We ran harmonic transition-state theory on r2SCAN+rVV10//rev-vdW-DF2 on the reaction Ir(C2H4)2(Cp)* → Ir(cyclo[CCHCHCHCH])(C2H4)2* + H* on Ir(211) precovered with 7.7 CO per nm² (surface cell area 1.82 nm²) (remark: the same calculation in rev-vdW-DF2 missed its lab check on clean surfaces' barriers; the barrier may be far too high, as the top wasn't joined to the reactant; no saddle, as the path falls straight to the products; may be too fast, as any rise to the separated fragments isn't counted) and found that its base-10 logarithm of the forward reaction rate constant in s⁻¹ at 200 °C is 1.0, its base-10 logarithm of the forward reaction rate constant in s⁻¹ at 300 °C is 2.9 and its base-10 logarithm of the forward reaction rate constant in s⁻¹ at 400 °C is 4.3. We ran ωB97X-D3(BJ) on gaseous SiH(N(CH3)2)2(OCHO) and found that its electric dipole moment is 2.36 D.